a-Si₃N₄ slab terminated by NH₂ (4.3 nm⁻²) and NH (4.3 nm⁻²), reaction Mo(CO)6 → MoC6O6(NH2)* (in which the surface's Si-N bond parts, with what it took from the surface in brackets) at a full inhibitor layer of CF3COOH (bound by CF3COOH + NH2* → C2O2F3* + NH3; 3.4 per nm²), less one molecule per cell,, cell footprint 1.16 nm², gas pressure set to 10 Pa | transition-state theory on ωB97M-V//r²SCAN+rVV10 (remark: not checked against measurements; its edge-sharing tetrahedra may be unusually reactive; one patch of a glass that a learned potential made; the slab has a lower form; with estimated vibrations) | log₁₀ of the net reaction rate per surface site (s⁻¹) at 150 °C, side reactions ignored: -20.3 | log₁₀ of the net reaction rate per surface site (s⁻¹) at 250 °C, side reactions ignored: -16.5 | log₁₀ of the net reaction rate per surface site (s⁻¹) at 350 °C, side reactions ignored: -13.9
amorphous SiO2 with 4.1 OH per nm², reaction [C4H12NSi]* + Ru(dmbd)(CO)3 → [C4H12NSi]Ru(dmbd)(CO)2* + CO (Ru(dmbd)(CO)3 = tricarbonyl(2,3-dimethylbutadiene)ruthenium) at a full inhibitor layer of bis(dimethylamino)dimethylsilane (bound by SiMe2(NMe2)2 + H* → SiC4H12N* + C2H7N; 2.1 per nm²), 1.45 nm² cell, gas at 10 Pa | transition-state theory on optB88-vdW//r²SCAN+rVV10 (remark: not checked against measurements; an unconfirmed saddle; one patch of a glass that a learned potential made; the slab has a lower form; with estimated vibrations) | log₁₀ of the net reaction rate per surface site (s⁻¹) at 150 °C, side reactions ignored: -15.0 | log₁₀ of the net reaction rate per surface site (s⁻¹) at 250 °C, side reactions ignored: -12.8 | log₁₀ of the net reaction rate per surface site (s⁻¹) at 350 °C, side reactions ignored: -11.3
amorphous HfO₂ with 6.7 OH/nm², reaction O-[C4H12NSi]* + Hf(NMe2)4 → O-Hf(NMe2)3* + [C4H12NSi]NMe2 (Hf(NMe2)4 = tetrakis(dimethylamido)hafnium) at a full inhibitor layer of bis(dimethylamino)dimethylsilane (bound by SiMe2(NMe2)2 + H* → SiC4H12N* + C2H7N; 1.7 per nm²), cell footprint 1.19 nm², gas pressure set to 10 Pa | transition-state theory on optB88-vdW//r²SCAN+rVV10 (remark: not checked against measurements; a higher saddle may lie on the way; an unconfirmed saddle; one patch of a glass that a learned potential made; other bonds change too; with estimated vibrations) | log₁₀ of the net reaction rate per surface site (s⁻¹) at 150 °C, side reactions ignored: -17.4 | log₁₀ of the net reaction rate per surface site (s⁻¹) at 250 °C, side reactions ignored: -15.6 | log₁₀ of the net reaction rate per surface site (s⁻¹) at 350 °C, side reactions ignored: -14.3
amorphous Al₂O₃ with 7.2 OH/nm², reaction Ru(tmm)(CO)3 → Ru(tmm)(CO)2* + CO (Ru(tmm)(CO)3 = tricarbonyl(trimethylenemethane)ruthenium) at a full inhibitor layer of bis(dimethylamino)dimethylsilane (bound by SiMe2(NMe2)2 + H* → SiC4H12N* + C2H7N; 1.8 per nm²), cell footprint 1.11 nm², gas pressure set to 10 Pa | transition-state theory on ωB97M-V//r²SCAN+rVV10 (remark: not checked against measurements; from a constrained structure, not a true saddle; one patch of a glass that a learned potential made; the slab has a lower form; with estimated vibrations) | log₁₀ of the net reaction rate per surface site (s⁻¹) at 150 °C, side reactions ignored: -21.7 | log₁₀ of the net reaction rate per surface site (s⁻¹) at 250 °C, side reactions ignored: -17.6 | log₁₀ of the net reaction rate per surface site (s⁻¹) at 350 °C, side reactions ignored: -14.8
(0001) surface of ruthenium with all fcc hollow sites occupied by hydrogen atoms, reaction aniline → NHPh* + H* (by N-H scission), cell footprint 1.01 nm², gas pressure set to 10 Pa | transition-state theory on optB88-vdW//r²SCAN+rVV10 (remark: r2SCAN+rVV10 missed its lab check on sticking probabilities; assumes that the H is carried off) | log₁₀ of the net reaction rate per surface site (s⁻¹) at 150 °C, side reactions ignored: -13.7 | log₁₀ of the net reaction rate per surface site (s⁻¹) at 250 °C, side reactions ignored: -11.1 | log₁₀ of the net reaction rate per surface site (s⁻¹) at 350 °C, side reactions ignored: -9.4 | log₁₀ of the net reaction rate per surface site (s⁻¹) at 450 °C, side reactions ignored: -8.1
clean (110) surface of tungsten, reaction HfCp(NMe2)3 → Hf(C5H5)(NMe2)2* + NMe2* (HfCp(NMe2)3 = (cyclopentadienyl)tris(dimethylamido)hafnium) at a full inhibitor layer of trimethoxy(propyl)silane (bound by Si(nPr)(OMe)3 → SiC5H13O2* + CH2O* + ½ H2; 2.0 per nm²), cell footprint 1.48 nm², gas pressure set to 10 Pa | transition-state theory on optB88-vdW//r²SCAN+rVV10 (remark: not checked against measurements; from a constrained structure, not a true saddle; the final products' energy is unknown; the inhibitors move aside, over an unknown barrier; with estimated vibrations) | log₁₀ of the net reaction rate per surface site (s⁻¹) at 150 °C, side reactions ignored: -43.2 | log₁₀ of the net reaction rate per surface site (s⁻¹) at 250 °C, side reactions ignored: -36.3 | log₁₀ of the net reaction rate per surface site (s⁻¹) at 350 °C, side reactions ignored: -31.6